Computed values

- Ba4In2O (space group I4_1/amd, No. 141), (001) surface, t_film = 7.6 Å: HISS calculated bandgap energy 0.00 eV